Relaxed structures from a DFT study of interstitial C in Al2SbAs (P-4m2)

They can include metastable forms and reference structures, such as a clean host or a free molecule. Learned potentials proposed many of the starting structures, and made any amorphous part.

A periodic cell (Al24As12CSb12, charge +2), relaxed in r2SCAN+rVV10:
49
Lattice="-4.1789 -8.3578 -5.9181 4.1789 -8.3578 5.9181 -8.3578 4.1789 5.9181" pbc="T T T"
C -4.176 -8.348 -4.578
Al -4.16 -6.461 -4.06
As -6.328 -6.258 -2.883
Al -2.078 -12.592 -1.579
Al -2.05 -8.343 -1.558
Al -6.276 -4.145 -1.58
Al -2.105 -4.128 -1.554
Al -6.308 -8.345 -1.547
Sb -4.173 -8.332 -0.012
Sb -8.373 -4.177 0.039
Sb -4.2 -4.174 0.023
Sb 0.005 -3.883 0.016
Al -0.049 -10.565 1.49
Al -4.126 -10.433 1.528
Al -0.055 -6.143 1.51
Al -8.359 -6.281 1.616
Al -4.2 -6.269 1.603
Al -4.203 -2.097 1.611
Al -8.354 -2.045 1.585
Al 0.012 -1.867 1.884
As -2.075 -10.461 2.931
As -6.248 -10.412 2.864
As -2.089 -6.251 2.926
As -6.282 -6.279 2.968
As -6.293 -2.062 2.967
As -2.171 -2.074 3.035
As -10.361 -6.279 3.073
As -10.353 -2.061 3.054
Al -5.953 -12.542 4.037
Al 1.759 -8.389 3.98
Al -6.265 -8.376 4.307
Al -2.061 -8.353 4.258
Al -6.293 -4.173 4.284
Al -2.092 -4.2 4.31
Al -6.278 0.028 4.319
Sb -8.337 -8.625 5.921
Sb -4.15 -8.371 5.853
Sb 0.018 -8.382 5.907
Sb -8.332 -4.166 5.943
Sb -4.201 -4.178 5.869
Sb 0.002 -4.18 5.894
Sb -4.219 0.021 5.937
Al -4.168 -6.276 7.416
Al -4.181 -2.102 7.441
Al 0.06 -6.267 7.45
As -6.289 -6.346 8.749
As -2.062 -6.317 8.768
As -6.293 -2.051 8.771
Sb -4.199 -4.234 11.171

A periodic cell (Al24As12CSb12), relaxed in r2SCAN+rVV10 with forces of up to 0.18 eV/Å left:
49
Lattice="-4.1789 -8.3578 -5.9181 4.1789 -8.3578 5.9181 -8.3578 4.1789 5.9181" pbc="T T T"
Al -4.369 -6.433 -4.055
C -2.872 -7.023 -2.965
As -6.499 -6.294 -2.869
Al -2.278 -8.495 -1.85
Al -6.311 -8.404 -1.573
Al -6.354 -4.185 -1.563
Al -2.152 -3.789 -1.647
Al -2.072 -12.629 -1.511
Sb -0.15 -8.347 -0.184
Sb -4.199 -8.402 -0.011
Sb -4.192 -4.215 -0.048
Sb -0.072 -0.004 0.048
Sb -8.354 -8.395 0.059
Sb -8.382 -4.182 0.125
Sb -0.001 -12.675 0.162
Al -0.112 -10.407 1.497
Al -0.06 -6.306 1.51
Al -4.231 -10.466 1.615
Al -4.163 -6.312 1.574
Al 0.072 -2.151 1.573
Al -7.934 -2.096 1.642
Al -4.026 -2.126 1.56
Al -8.303 -6.324 1.655
As 1.991 -10.188 2.861
As -2.091 -6.284 2.945
As 2.028 -6.241 2.922
As -9.938 -1.539 2.904
As -6.293 -10.464 3.02
As -2.142 -10.458 2.97
As -10.41 -6.466 2.952
As -6.22 -6.325 3.016
As -1.989 -2.122 2.95
As -5.975 -2.115 3.051
Al -2.1 -8.365 4.313
Al 2.035 -8.237 4.331
Al -2.082 -4.195 4.311
Al -6.307 -12.508 4.428
Al -6.287 -8.412 4.426
Al -6.249 -4.225 4.365
Al -6.239 -0.003 4.359
Sb -8.404 -0.014 5.845
Sb -0.034 -8.359 5.942
Sb -4.153 -4.195 5.945
Sb -0.029 -4.207 5.949
Sb -4.147 -8.367 5.986
Al -0.147 -6.279 7.548
Al -4.207 -6.248 7.559
Al -4.199 -2.119 7.559
As -2.165 -6.248 8.972

A periodic cell (Al24As12CSb12, charge -2), relaxed in r2SCAN+rVV10 with forces of up to 0.13 eV/Å left:
49
Lattice="-4.1789 -8.3578 -5.9181 4.1789 -8.3578 5.9181 -8.3578 4.1789 5.9181" pbc="T T T"
Sb -4.198 -8.319 -5.81
Al -4.127 -6.377 -3.952
As -2.137 -10.387 -2.916
As -6.397 -6.332 -2.925
C -2.803 -6.416 -2.491
Al -2.332 -8.112 -1.686
Al -2.28 -4.628 -1.728
Al -6.284 -4.237 -1.601
Al -2.086 -12.482 -1.544
Al -6.334 -8.378 -1.525
Sb -0.136 -8.337 -0.092
Sb -0.135 -4.232 -0.115
Sb -8.331 -4.265 0.008
Sb -4.218 -4.194 0.036
Sb -0.043 -12.665 0.137
Sb -4.258 -8.402 0.094
Al -7.859 -2.11 1.41
Al -0.005 -10.439 1.549
Al 0.024 -6.255 1.531
Al -4.241 -6.281 1.63
Al 0.003 -2.161 1.551
Al -4.053 -2.107 1.603
Al -4.234 -10.488 1.655
Al -8.377 -6.296 1.681
As -9.978 -1.336 2.01
As -2.097 -10.482 2.944
As -2.065 -6.234 2.896
As -6.305 -10.497 3.038
As 2.051 -6.233 3.003
As -6.042 -2.134 3.031
As -2.027 -2.114 3.008
As 2.004 -10.5 3.054
As -6.292 -6.331 3.055
Al -1.983 -8.33 4.199
Al 2.107 -8.348 4.327
Al -6.314 -12.569 4.415
Al -6.294 -4.224 4.376
Al -2.13 -4.21 4.357
Al -6.313 -0.03 4.353
Al -6.286 -8.438 4.46
Sb -4 -8.321 5.789
Sb 0.014 -8.366 5.928
Sb -4.22 -4.251 6.001
Sb -0.036 -4.205 5.955
Sb -4.245 -0.037 5.998
Al -0.097 -6.298 7.548
Al -4.282 -6.385 7.587
Al -4.217 -2.135 7.575
As -2.163 -6.299 8.928

A periodic cell (Al24As12CSb12, charge -1, atomic moments summing to 0.5 μB), relaxed in r2SCAN+rVV10:
49
Lattice="-4.1789 -8.3578 -5.9181 4.1789 -8.3578 5.9181 -8.3578 4.1789 5.9181" pbc="T T T"
Al -4.343 -6.481 -4.077
C -2.938 -7.027 -2.869
As -6.481 -6.298 -2.881
Al -2.295 -8.425 -1.735
Al -6.327 -4.195 -1.559
Al -2.062 -3.951 -1.645
Al -2.065 -12.591 -1.524
Al -6.302 -8.386 -1.548
Sb -0.124 -8.346 -0.141
Sb -4.155 -4.233 -0.052
Sb -0.068 -0.028 0.016
Sb -8.362 -8.371 0.069
Sb -4.225 -8.433 0.069
Sb -8.365 -4.156 0.116
Sb -0.017 -12.7 0.152
Al -0.085 -10.445 1.509
Al -0.026 -6.29 1.521
Al -4.175 -6.309 1.594
Al -4.043 -2.14 1.564
Al 0.079 -2.128 1.596
Al -8.015 -2.021 1.626
Al -4.24 -10.496 1.655
Al -8.324 -6.289 1.665
As -10.142 -1.409 2.53
As 2.002 -10.277 2.9
As -2.07 -6.253 2.927
As 2.039 -6.245 2.947
As -6.302 -10.483 3.038
As -2.123 -10.463 2.972
As -10.416 -6.387 2.997
As -6.236 -6.324 3.027
As -6.024 -2.124 3.024
As -2 -2.101 2.964
Al -2.061 -8.336 4.274
Al 2.057 -8.284 4.309
Al -2.083 -4.181 4.32
Al -6.295 -12.537 4.426
Al -6.281 -8.417 4.442
Al -6.256 -4.218 4.36
Al -6.244 -0.022 4.359
Sb -0.014 -8.375 5.93
Sb -4.086 -8.329 5.904
Sb -8.371 0.005 5.897
Sb -4.164 -4.184 5.951
Sb -0.024 -4.215 5.951
Al -4.218 -6.266 7.545
Al -0.135 -6.299 7.543
Al -4.199 -2.107 7.564
As -2.162 -6.272 8.954

A periodic cell (Al24As12CSb12, charge +1, atomic moments summing to 0.5 μB), relaxed in r2SCAN+rVV10 with forces of up to 0.20 eV/Å left:
49
Lattice="-4.1789 -8.3578 -5.9181 4.1789 -8.3578 5.9181 -8.3578 4.1789 5.9181" pbc="T T T"
Al -4.313 -6.494 -4.163
C -2.83 -7.009 -2.955
As -6.404 -6.309 -2.891
Al -2.313 -8.471 -1.736
Al -6.32 -8.406 -1.57
Al -6.324 -4.198 -1.585
Al -2.076 -12.605 -1.515
Al -2.133 -3.766 -1.507
Sb -0.15 -8.364 -0.135
Sb -8.371 -8.377 0.049
Sb -4.25 -8.396 0.04
Sb -4.216 -4.212 -0.002
Sb -0.055 -0.078 -0.004
Sb 0.014 -12.683 0.137
Sb -8.386 -4.205 0.066
Al -0.098 -10.445 1.52
Al -7.951 -2.075 1.498
Al -4.221 -10.48 1.629
Al -8.328 -6.305 1.648
Al -4.178 -6.304 1.612
Al -0.053 -6.33 1.554
Al 0.038 -2.157 1.611
Al -4.074 -2.114 1.589
As 2.018 -10.246 2.875
As 2.04 -6.24 2.938
As -9.914 -1.515 2.942
As -6.299 -10.461 3
As -2.127 -10.468 2.973
As -10.428 -6.402 2.971
As -6.252 -6.304 3.01
As -2.098 -6.282 2.961
As -6.073 -2.099 3.037
As -2.028 -2.127 2.972
Al -2.079 -8.372 4.303
Al 2.029 -8.257 4.32
Al -2.092 -4.202 4.332
Al -6.242 0.017 4.337
Al -6.299 -12.523 4.372
Al -6.301 -8.401 4.382
Al -6.285 -4.216 4.359
Sb -0.027 -8.368 5.943
Sb -4.161 -8.311 5.932
Sb -4.182 -4.178 5.934
Sb -0.022 -4.199 5.947
Sb -8.357 -0.041 5.889
Al -0.079 -6.279 7.532
Al -4.185 -6.231 7.549
Al -4.206 -2.106 7.544
As -2.123 -6.253 8.928

A periodic cell (Al24As12CSb12, charge +2), relaxed in r2SCAN+rVV10 with forces of up to 0.18 eV/Å left:
49
Lattice="-4.1789 -8.3578 -5.9181 4.1789 -8.3578 5.9181 -8.3578 4.1789 5.9181" pbc="T T T"
Sb -4.208 -8.321 -5.857
As -6.146 -6.07 -3.142
As -2.163 -10.514 -2.958
As -2.111 -6.271 -2.968
Al -4.827 -8.239 -2.891
Al -2.123 -8.391 -1.637
Al -2.106 -4.168 -1.596
Al -2.191 -12.571 -1.548
Al -6.259 -4.119 -1.537
Sb -7.068 -8.283 -1.002
Sb -0.094 -8.316 0.041
Sb -0.03 -4.249 0.023
Sb -4.16 -4.14 0.048
Sb -4.297 -8.373 0.06
Sb -8.335 -4.336 0.091
Al 0.122 -14.383 1.406
Al -8.524 -6.7 1.436
Al -0.044 -10.397 1.647
Al -4.266 -6.213 1.635
Al -0.029 -2.192 1.576
Al -4.271 -2.047 1.649
Al -4.277 -10.51 1.687
Al -0.106 -6.261 1.695
Al -8.264 -2.161 1.694
As -6.419 -10.421 2.945
As -6.4 -6.345 2.89
As -2.149 -10.412 2.999
As 2.075 -10.436 2.996
As -2.196 -6.267 3.028
As 2.022 -6.258 2.987
As -2.156 -2.09 3.033
As -6.22 -2.047 3.182
Al -6.219 -8.358 4.314
Al -6.331 -4.264 4.334
Al -6.216 -12.52 4.355
Al 2.044 -8.351 4.351
Al -2.157 -8.349 4.394
Al -2.182 -4.225 4.454
Al -5.996 -0.053 4.834
Sb -8.36 -8.158 5.804
Sb -4.205 -8.393 6.031
Sb -0.036 -8.344 5.952
Sb -0.059 -4.208 6.002
Sb -4.276 -4.127 6.037
C -4.535 -0.085 6.294
Al -4.375 -1.78 7.382
Al -4.122 -6.282 7.644
Al -0.058 -6.299 7.588
As -2.026 -6.381 9.12

A periodic cell (Al24As12CSb12, charge +1, atomic moments summing to 0.5 μB), relaxed in r2SCAN+rVV10:
49
Lattice="-4.1789 -8.3578 -5.9181 4.1789 -8.3578 5.9181 -8.3578 4.1789 5.9181" pbc="T T T"
As -2.159 -6.284 -2.887
As -6.3 -6.235 -2.925
Al -2.055 -12.549 -1.642
Al -6.287 -8.36 -1.611
Al -2.095 -8.393 -1.604
Al -2.142 -4.185 -1.561
Al -6.306 -4.135 -1.575
Sb -4.188 -8.371 -0.032
Sb -4.22 -4.156 0.014
Sb -0.047 0.019 0.04
Sb -8.368 -3.915 0.054
Al -4.182 -10.458 1.532
Al -4.189 -6.276 1.526
Al -8.432 -6.176 1.482
Al 0.069 -6.244 1.486
Al -0.027 -14.626 1.637
Al 0.011 -10.439 1.56
Al -4.202 -2.102 1.623
Al -0.022 -2.093 1.602
Al -8.353 -1.882 1.849
As -6.34 -6.232 2.801
As -2.027 -6.224 2.802
As -6.283 -10.501 2.884
As -2.096 -10.455 2.902
As -10.45 -6.276 2.931
As -2.11 -2.101 2.968
As 1.989 -10.41 3.067
As -6.206 -2.123 3.064
Al -6.524 -8.333 4.061
Al -1.895 -8.302 4.109
Al -6.26 -4.264 4.305
Al -2.063 -4.224 4.272
Al -6.23 0.006 4.341
Al -6.277 -12.448 4.42
Al 2.026 -8.321 4.39
Sb -4.222 -7.964 5.329
Sb -8.344 -8.378 5.926
Sb -4.15 -4.593 5.878
Sb -8.344 -4.195 5.882
Sb 0.021 -4.19 5.866
Sb -4.17 -0.063 5.939
Sb -8.352 0.044 5.874
Sb -0.072 -8.336 5.986
C -4.169 -8.359 7.338
Al -0.007 -6.214 7.529
Al -4.204 -2.267 7.456
Al -4.162 -6.524 7.946
As -6.26 -2.125 8.854
As -1.985 -6.187 9.021

A periodic cell (Al24As12CSb12, charge -1, atomic moments summing to 0.4 μB), relaxed in r2SCAN+rVV10 with forces of up to 0.27 eV/Å left:
49
Lattice="-4.1789 -8.3578 -5.9181 4.1789 -8.3578 5.9181 -8.3578 4.1789 5.9181" pbc="T T T"
Sb -4.208 -8.322 -5.788
Al -4.197 -6.358 -3.937
As -2.129 -10.401 -2.907
As -6.424 -6.33 -2.889
C -2.747 -6.387 -2.569
Al -2.307 -8.112 -1.705
Al -2.36 -4.544 -1.67
Al -6.328 -4.219 -1.594
Al -2.068 -12.522 -1.538
Al -6.347 -8.396 -1.513
Sb -0.13 -8.346 -0.096
Sb -0.154 -4.235 -0.115
Sb -8.374 -4.252 0.024
Sb 0.006 -12.682 0.135
Sb -4.244 -8.399 0.066
Sb -4.283 -4.205 0.071
Al -7.796 -2.107 1.379
Al -0.009 -10.453 1.544
Al 0.025 -6.268 1.528
Al -4.222 -10.489 1.631
Al -4.235 -6.309 1.64
Al 0.009 -2.171 1.562
Al -4.044 -2.103 1.616
Al -8.382 -6.297 1.682
As -9.906 -1.289 2.079
As -2.096 -10.487 2.935
As -2.06 -6.241 2.891
As -6.296 -10.491 3.016
As 2 -10.514 3.046
As -6.291 -6.331 3.046
As 2.06 -6.264 2.994
As -6.035 -2.123 3.049
As -2.021 -2.123 3.014
Al -1.974 -8.337 4.183
Al -6.338 -12.553 4.404
Al -6.267 -8.432 4.422
Al 2.096 -8.362 4.353
Al -6.289 -4.228 4.374
Al -2.117 -4.222 4.354
Al -6.323 -0.014 4.359
Sb -3.991 -8.319 5.773
Sb 0 -8.374 5.936
Sb -0.021 -4.212 5.949
Sb -4.212 -4.251 5.991
Sb -4.258 -0.034 6.003
Al -0.103 -6.296 7.544
Al -4.276 -6.376 7.575
Al -4.212 -2.138 7.565
As -2.169 -6.287 8.929

A periodic cell (Al24As12CSb12, charge -1, atomic moments summing to 0.5 μB), relaxed in r2SCAN+rVV10 with forces of up to 0.15 eV/Å left:
49
Lattice="-4.1789 -8.3578 -5.9181 4.1789 -8.3578 5.9181 -8.3578 4.1789 5.9181" pbc="T T T"
Al -3.85 -6.457 -4.294
As -6.132 -6.307 -3.058
Al -2.113 -8.359 -1.991
As -1.831 -5.79 -1.792
Al -6.258 -4.223 -1.691
Al -2.06 -12.596 -1.594
Al -6.279 -8.359 -1.645
Al -2.143 -3.493 -1.434
Sb -4.11 -8.358 -0.159
Sb -0.117 -8.393 -0.165
Sb -8.358 -4.255 -0.106
Sb -4.264 -4.071 0.033
Sb -0.015 -4.058 0.071
Al -4.198 -10.419 1.497
Al -0.068 -10.437 1.475
Al -8.377 -6.342 1.488
Al -4.166 -6.285 1.474
Al -0.072 -6.304 1.477
Al -8.784 -2.305 1.639
Al -4.358 -2.031 1.648
Al 0.01 -2.036 1.64
C -10.51 -2.736 2.532
As -6.285 -10.455 2.893
As -2.12 -10.46 2.902
As -10.406 -6.395 2.92
As -6.275 -6.296 2.855
As -2.128 -6.318 2.918
As -6.513 -2.099 2.923
As -2.154 -2.082 2.91
Al -6.278 -12.581 4.236
Al -6.325 -4.206 4.247
Al -2.097 -4.19 4.239
Al -6.299 -8.352 4.267
Al -2.169 -8.408 4.334
Al 2.058 -8.232 4.261
Al -6.378 -0.017 4.275
Sb -4.197 -4.209 5.817
Sb -4.222 -0.062 5.81
Sb -0.028 -8.358 5.879
Sb -0.013 -4.19 5.869
Sb -8.318 -8.465 5.966
Sb -4.281 -8.494 5.967
Al -4.171 -6.298 7.412
Al -4.197 -2.125 7.437
Al 0.058 -6.277 7.476
As -6.305 -5.994 8.697
As -2.086 -6.303 8.793
As -6.308 -2.043 8.781
Sb -4.196 -4.218 11.741

A periodic cell (Al24As12CSb12, charge -2), relaxed in r2SCAN+rVV10 with forces of up to 0.15 eV/Å left:
49
Lattice="-4.1789 -8.3578 -5.9181 4.1789 -8.3578 5.9181 -8.3578 4.1789 5.9181" pbc="T T T"
As -6.353 -6.064 -3.058
As -2.242 -10.473 -3.041
As -2.141 -6.323 -3.008
Al -2.156 -12.534 -1.66
Al -2.137 -4.231 -1.657
Al -2.261 -8.425 -1.634
Al -6.342 -4.078 -1.648
Al -6.342 -7.832 -1.398
Sb -0.051 -12.592 -0.057
Sb -0.09 -8.412 -0.081
Sb -4.243 -4.217 -0.091
Sb -8.409 -4.195 -0.016
Sb -0.131 -0.138 0.043
Sb -4.199 -8.199 0.148
Al -0.058 -14.69 1.545
Al -4.258 -10.458 1.508
Al -0.046 -10.485 1.532
Al -0.045 -6.33 1.522
Al -3.919 -2.29 1.646
Al -8.365 -2.114 1.586
Al -8.451 -6.248 1.665
Al -4.112 -6.17 1.699
Al -0.462 -2.266 1.669
C -2.232 -2.769 2.471
As -6.323 -10.488 2.949
As 2.048 -10.461 2.9
As -2.144 -10.404 2.898
As -6.285 -6.255 2.947
As -6.204 -2.129 2.879
As -2.03 -6.329 3.013
As -1.356 -1.561 3.878
Al -2.153 -4.049 3.969
Al -6.313 -0.048 4.247
Al -6.301 -8.366 4.282
Al -2.075 -8.401 4.344
Al 2.027 -8.36 4.282
Al -6.312 -4.17 4.311
Al -6.372 -12.588 4.354
Sb -0.134 -4.187 5.782
Sb -4.139 -4.144 5.795
Sb -8.393 -0.061 5.841
Sb -4.212 -8.375 5.899
Sb -4.3 0.075 5.946
Sb 0.013 -8.465 5.992
Al -4.213 -6.23 7.428
Al -0.075 -6.248 7.415
Al -4.198 -2.091 7.441
As -2.143 -6.28 8.835
As -6.301 -2.111 8.808

A periodic cell (Al24As12CSb12, charge +2), relaxed in r2SCAN+rVV10 with forces of up to 0.13 eV/Å left:
49
Lattice="-4.1789 -8.3578 -5.9181 4.1789 -8.3578 5.9181 -8.3578 4.1789 5.9181" pbc="T T T"
As -6.368 -6.382 -3.07
As -2.14 -6.286 -3.027
As -2.439 -10.526 -2.861
Al -5.879 -8.648 -2.139
Al -2.099 -8.35 -1.701
Al -2.09 -4.197 -1.665
Al -2.226 -12.674 -1.598
Al -6.374 -4.226 -1.637
Sb -0.094 -12.588 -0.067
Sb -4.225 -4.323 -0.078
Sb -4.196 -8.518 -0.026
Sb -0.07 -8.447 -0.049
Sb -6.814 -6.897 -0.045
Sb -8.529 -4.238 0.022
C -8.672 -8.203 0.254
Al -0.003 -14.686 1.485
Al -0.077 -10.533 1.549
Al -9.044 -6.627 1.464
Al -0.052 -6.329 1.541
Al -4.34 -2.188 1.482
Al -0.161 -2.225 1.456
Al -4.297 -10.608 1.602
Al -4.191 -6.343 1.631
Al -8.331 -2.052 1.642
As -6.446 -10.406 2.797
As -6.428 -6.348 2.842
As -2.241 -2.378 2.801
As -2.182 -10.522 2.911
As 2.02 -10.478 2.902
As -2.115 -6.386 2.94
As -6.241 -2.014 3.043
Al -6.386 -12.509 4.184
Al 2.047 -8.353 4.19
Al -6.328 -4.196 4.232
Al -2.173 -8.458 4.293
Al -6.337 -8.416 4.264
Al -2.194 -4.343 4.339
Al -5.911 0.048 4.682
Sb -0.041 -8.462 5.813
Sb -8.315 -0.111 5.82
Sb 4.092 -8.43 5.852
Sb -4.251 -8.348 5.89
Sb -0.099 -4.322 5.927
Sb -4.275 -4.068 5.92
Al -4.312 -1.62 7.163
Al -0.169 -6.433 7.462
Al -4.209 -6.247 7.525
As -6.28 -2.08 8.728
As -2.112 -6.364 8.974

A periodic cell (Al24As12CSb12, charge +2), relaxed in r2SCAN+rVV10:
49
Lattice="-4.1789 -8.3578 -5.9181 4.1789 -8.3578 5.9181 -8.3578 4.1789 5.9181" pbc="T T T"
Sb -4.145 -8.331 -5.834
As -6.271 -6.254 -2.94
Al -1.852 -8.365 -1.651
Al -6.13 -8.359 -1.623
Al -6.243 -4.164 -1.602
Al -2.043 -4.238 -1.458
Al -2.209 -12.454 -1.423
Sb -3.972 -8.39 -0.06
Sb -8.339 -4.163 -0.012
Sb -4.186 -4.185 0.038
Sb -0.049 -12.513 0.086
Al -8.372 -6.3 1.515
Al -4.12 -6.334 1.533
Al -8.39 -2.038 1.529
Al -4.188 -10.424 1.592
Al 0.068 -2.075 1.643
Al -4.133 -2.038 1.553
Al 0.019 -14.609 1.675
Al 0.038 -10.45 1.691
Al 0.079 -6.246 1.664
As -6.27 -6.404 2.81
As -6.281 -1.97 2.822
As -2.064 -6.318 2.903
As -2.058 -2.051 2.923
As -6.258 -10.426 3.015
As -2.105 -10.433 2.964
As -10.362 -6.297 2.993
As -10.379 -2.068 3
As 2.056 -10.483 3.156
As 2.059 -6.19 3.161
Al -5.914 -4.187 3.737
Al -2.279 -4.19 4.183
Al -2.091 -8.346 4.305
Al -6.235 -0.009 4.341
Al -6.283 -12.52 4.369
Al -6.347 -8.327 4.375
Al 2.112 -8.335 4.449
C -4.171 -4.178 4.595
Sb -4.207 -8.278 5.88
Sb -0.033 -8.314 5.923
Sb -0.252 -4.153 5.941
Sb -4.091 -0.053 5.86
Sb -7.929 -4.181 5.991
Sb -8.27 0.003 5.988
Sb -4.923 -4.145 6.471
Al -0.008 -6.241 7.521
Al -4.227 -6.493 7.782
Al -4.228 -1.803 7.792
As -2.073 -6.248 8.937

A periodic cell (Al24As12CSb12, charge +1, atomic moments summing to 0.5 μB), relaxed in r2SCAN+rVV10:
49
Lattice="-4.1789 -8.3578 -5.9181 4.1789 -8.3578 5.9181 -8.3578 4.1789 5.9181" pbc="T T T"
As -6.315 -6.163 -3.148
Al -5.936 -8.367 -2.179
Al -2.295 -8.36 -1.83
Al -2.117 -12.521 -1.672
Al -6.259 -4.185 -1.654
Al -1.973 -4.188 -1.689
C -4.168 -8.347 -1.413
Sb -0.055 -12.501 -0.052
Sb -4.112 -4.232 -0.133
Sb -7.905 -8.37 0.029
Sb -0.28 -8.329 -0.04
Sb -8.286 -4.184 0.009
Sb -0.043 -0.022 0.005
Sb -4.825 -8.338 0.534
Al -4.206 -2.128 1.435
Al 0.023 -14.582 1.509
Al -0.043 -10.42 1.538
Al -0.045 -6.25 1.533
Al 0.032 -2.163 1.502
Al -8.277 -6.259 1.601
Al -8.293 -2.066 1.566
Al -4.295 -10.627 1.761
Al -4.292 -6.039 1.753
As -10.415 -6.321 2.837
As -2.126 -2.212 2.761
As -10.405 -2.049 2.839
As -2.119 -10.433 2.937
As 2.048 -6.255 2.905
As -2.125 -6.237 2.932
As -6.192 -2.108 2.932
As -6.333 -10.515 3.126
As -6.325 -6.181 3.121
Al -6.028 -0.01 4.238
Al -2.126 -8.333 4.272
Al 2.085 -8.344 4.268
Al -2.201 -4.154 4.3
Al -6.262 -12.607 4.424
Al -6.272 -8.344 4.383
Al -6.418 -4.096 4.433
Sb -0.024 -8.34 5.838
Sb -0.06 -4.099 5.81
Sb -8.176 -0.031 5.805
Sb -4.153 -8.331 5.92
Sb -4.253 -4.152 5.95
Al -0.051 -6.211 7.369
Al -4.177 -6.258 7.528
Al -4.153 -2.095 7.564
As -6.294 -6.254 8.835
As -2.036 -6.255 8.864

A periodic cell (Al24As12CSb12), relaxed in r2SCAN+rVV10 with forces of up to 0.21 eV/Å left:
49
Lattice="-4.1789 -8.3578 -5.9181 4.1789 -8.3578 5.9181 -8.3578 4.1789 5.9181" pbc="T T T"
Sb -4.159 -8.39 -5.885
As -6.329 -6.297 -2.838
As -2.412 -6.269 -2.769
Al -2.061 -12.57 -1.578
Al -6.151 -8.41 -1.51
Al -2.055 -8.423 -1.535
Al -6.167 -4.17 -1.503
Al -2.084 -4.132 -1.496
Sb -8.299 -8.375 0.02
Sb -8.405 -4.191 -0.044
Sb -4.089 -12.585 0.105
Sb -4.093 -8.39 0.119
Sb -4.111 -4.124 0.178
Al -9.119 -2.033 1.436
Al 0.13 -2.179 1.544
Al -0.168 -14.648 1.627
Al 0.045 -10.419 1.554
Al 0.017 -6.298 1.61
Al -8.297 -6.25 1.607
As -6.766 -2.095 1.553
Al -4.128 -10.487 1.684
Al -4.101 -6.278 1.675
Al -4.075 -2.132 1.999
As -6.25 -10.47 2.988
As -2.008 -10.458 3.016
As 2.087 -10.456 2.986
As -10.377 -6.301 2.971
As 2.112 -6.305 2.989
As -6.232 -6.104 2.966
As -1.849 -2.146 3.048
As -2.01 -6.303 3.053
C -5.7 -2.129 3.206
Al -6.328 -8.278 4.232
Al -6.081 -3.837 4.215
Al -6.09 -0.418 4.211
Al -6.325 -12.639 4.255
Al -1.987 -8.406 4.425
Al 2.089 -8.385 4.377
Al -1.971 -4.216 4.415
Sb -4.248 -8.297 5.817
Sb -8.222 -4.137 5.836
Sb -8.218 -0.106 5.835
Sb -8.337 -8.38 5.939
Sb -4.116 -4.204 5.944
Sb 0.068 -8.479 6.09
Al -4.184 -6.306 7.546
Al -4.144 -2.112 7.531
Al -0.021 -6.328 7.59
As -2.116 -6.477 8.911

A periodic cell (Al24As12CSb12, charge -1, atomic moments summing to 0.5 μB), relaxed in r2SCAN+rVV10 with forces of up to 0.24 eV/Å left:
49
Lattice="-4.1789 -8.3578 -5.9181 4.1789 -8.3578 5.9181 -8.3578 4.1789 5.9181" pbc="T T T"
As -6.191 -6.469 -3.005
As -2.078 -10.467 -2.914
Al -6.206 -8.464 -1.587
Al -2.018 -8.358 -1.584
Al -6.287 -4.489 -1.611
Al -2.019 -4.167 -1.645
Al -2.06 -12.518 -1.516
Sb -4.158 -4.184 -0.094
Sb -8.328 -8.372 -0.014
Sb -4.116 -8.402 0.036
Sb -8.34 -4.262 0.024
Sb -12.464 -4.152 0.004
Sb 0.015 -12.402 0.131
Al -4.175 -6.247 1.544
Al -8.278 -2.072 1.484
Al -4.141 -2.081 1.501
Al 0.088 -14.596 1.588
Al -4.405 -10.498 1.63
Al -8.376 -6.31 1.625
Al 0.004 -6.222 1.553
Al 0.046 -2.074 1.586
Al 0.146 -10.227 1.699
C -1.319 -9.603 2.778
As -6.255 -6.27 2.939
As -2.091 -6.126 2.875
As -10.349 -2.091 2.929
As -6.203 -2.062 2.874
As -2.062 -2.113 2.904
As -6.445 -10.424 3.001
As 2.045 -6.241 2.997
As -2.724 -10.773 3.326
Al -1.875 -8.265 4.054
Al -6.205 -4.14 4.231
Al -6.225 -12.547 4.297
Al 2.16 -8.357 4.326
Al -2.084 -4.144 4.282
Al -6.205 0.013 4.263
Al -6.264 -8.325 4.381
Sb -4.004 -8.363 5.755
Sb -8.24 -4.113 5.845
Sb 0.042 -8.338 5.871
Sb -4.164 -4.165 5.898
Sb -0.029 -4.185 5.91
Sb -8.288 0.039 5.878
Al -4.071 -6.311 7.42
Al 0.074 -6.291 7.485
Al -4.284 -2.089 7.513
As -2.01 -6.264 8.831
As -6.082 -6.248 8.861

A periodic cell (Al24As12CSb12, charge -2), relaxed in r2SCAN+rVV10 with forces of up to 0.13 eV/Å left:
49
Lattice="-4.1789 -8.3578 -5.9181 4.1789 -8.3578 5.9181 -8.3578 4.1789 5.9181" pbc="T T T"
As -6.313 -6.242 -2.967
As -2.147 -6.213 -2.903
As -2.004 -10.162 -2.828
Al -2.563 -12.517 -2.245
Al -6.301 -4.166 -1.602
Al -2.163 -4.117 -1.555
Al -6.389 -8.254 -1.519
Al -2.008 -8.193 -1.413
Sb -0.257 -12.633 -0.143
Sb -4.238 -8.332 0.007
Sb -8.366 -4.143 0.032
Sb -4.238 -4.146 0.068
Sb 0.007 -0.234 0.103
Sb -8.418 -8.31 0.163
Sb 0.062 -8.306 0.189
Al -0.032 -14.677 1.537
Al -0.016 -10.576 1.505
Al -4.197 -10.473 1.55
Al -4.273 -6.287 1.635
Al -4.294 -2.004 1.615
Al -8.365 -6.171 1.697
Al -8.412 -2.062 1.672
Al 0.034 -6.171 1.881
Al 0.001 -2.197 1.958
C 0.029 -4.144 2.288
As -2.105 -10.49 2.923
As -2.204 -6.458 2.94
As -6.252 -10.473 2.975
As -6.33 -2.054 3.045
As -2.264 -1.878 2.986
As -6.301 -6.24 3.062
Al -1.584 -4.174 3.656
Al -2.193 -8.449 4.333
Al -6.299 -12.551 4.357
Al 2.13 -8.472 4.379
Al -6.382 -8.386 4.385
Al -6.243 0.074 4.373
Al -6.226 -4.155 4.473
Sb -3.906 -4.193 5.725
Sb -0.001 -4.157 5.805
Sb -0.054 -8.34 5.87
Sb -8.384 -0.215 5.876
Sb -4.255 -8.373 5.961
Al -4.181 -6.186 7.443
Al -0.02 -6.218 7.436
Al -4.125 -2.232 7.454
As -6.278 -6.298 8.844
As -2.083 -6.245 8.854
As -6.114 -2.292 8.91
